Q: What does r2SCAN give for KNaMnI4 in I-4?
A: The magnetization M is 0.71 μB/atom.